{"formula": "Gd6WO12", "sg": "R-3", "measured": "Gd6WO12 (phase not stated): formation enthalpy -6410.3 kJ/mol, or -3.4968 eV/atom (298 K)", "xc": "r²SCAN", "formation energy per atom [eV/atom]": -3.5}
{"formula": "cubic Zr2C", "xc": "r²SCAN", "formation energy per atom [eV/atom]": -0.7}
{"formula": "U2O2Cl5", "sg": "Cmmm", "measured": "U2O2Cl5 (phase not stated): formation enthalpy -2197.4 kJ/mol (single crystal, 298 K)", "xc": "r²SCAN", "formation energy per atom [eV/atom]": -2.6}
{"formula": "BiAuCl4", "sg": "C2/c", "xc": "r2SCAN+rVV10", "formation energy per atom [eV/atom]": -0.9}